hybrid DFT (HSE06) gives a neutral vacant oxygen site in Ga₄Al₂O₉ (C2/m) a change of the net moment by a vacancy of 0.00 μB.
DFT (r2SCAN) gives the (010) surface of Ca2ZnWO6 (P21/c) an ionization energy of 6.6 eV.